First-principles data

AuBiTe2O8 (space group P2), at 12 GPa
functional: DFT-PBEsol
density: 8.688 g/cm^3
avg. NN distance r_NN: 1.978 Å
minimum first-shell coordination distance d_min of Au: 2.230 Å
distance from gold to the furthest atom in its first coordination sphere: 2.230 Å
volume strain ε_V: -16.68 %

Co4VZrSi4 (space group C2/m)
functional: DFT-PBEsol
density: 6.411 g/cm^3
avg. NN distance r_NN: 2.313 Å
lattice constant a: 10.30 Å
unit-cell parameter b: 3.633 Å
c-axis lattice parameter: 7.241 Å
lattice angle β of the conventional cell: 110.4 deg

ordered Mg0.75Hg0.25 (space group Pm-3m)
functional: DFT-PBEsol
density: 5.499 g/cm^3
avg. NN distance r_NN: 3.079 Å
lattice constant a: 4.355 Å
average of the 12 shortest interatomic distances from the Hg site: 3.079 Å

CuSe (space group P63mc)
functional: PBE+D3(BJ)
density: 5.958 g/cm^3
avg. NN distance r_NN: 2.340 Å
lattice constant a: 3.727 Å
c-axis lattice parameter: 6.603 Å
d_min(Cu–any atom): 2.340 Å
expt.: CuSe (P63/mmc): density = 6 g/cm³